DFT results

formula, space group, functional, remark, result
Ni4Be4P, R3m, PBEsol, -, mean atomic volume 9 A^3/atom
In4S2Se3, "C2/m, No. 12", r²SCAN+rVV10, -, heat of formation -0.6 eV per atom
La4ScGaAl2O12, R-3, r2SCAN, -, ε∞ 4.53; lowest optical phonon frequency at Γ 25 1/cm; wavenumber of the highest vibrational mode at the Brillouin zone center with TO–LO splitting 757 1/cm; average frequency ω_avg of the polar lattice vibrations 164 1/cm
Ge5S18, "P2, No. 3", r²SCAN+rVV10, without LO-TO splitting, highest-frequency Γ mode without LO–TO splitting 485 1/cm